## MoS3SeW (P2/m, no. 10), sheet, 2 monolayers
LAK results
remark: doubtful
CBM effective mass: 0.50 m_e

## P2PdS6 (C2, no. 5)
r2SCAN+D3(BJ) results
CBM effective mass: 0.62 m_e

## Cd3Se4TeZn2 (Cm, no. 8)
PBEsol results
CBM effective mass: 0.06 m_e

## Ga3AlAs4 (Fmm2)
PBEsol results
CBM effective mass: 0.05 m_e

## CdHg2Se4Sn (I-42m, no. 121)
r2SCAN results
remark: doubtful: the gap is so narrow that the bands may be inverted
CBM effective mass: 0.24 m_e

## In2Ga4Te5Se (Cm)
LDA results
CBM effective mass: 0.15 m_e

## ZnBi2O4 (C2/m)
HSE12s+SOC results
CBM effective mass: 0.56 m_e

## ordered Sr0.75Ca0.25S (P4/mmm, no. 123)
HISS results
remark: doubtful
CBM effective mass: 0.40 m_e

## Al2O6PbTi (C2/c, no. 15)
r2SCAN results
CBM effective mass: 1.96 m_e

## CdO3Pb (R-3, no. 148)
HSE06 results
CBM effective mass: 0.16 m_e

## Au2GeHgS4 (Pmn21, no. 31)
r2SCAN results
CBM effective mass: 0.55 m_e

## AgCuNb2O6 (P21, no. 4)
SG4 results
CBM effective mass: 0.77 m_e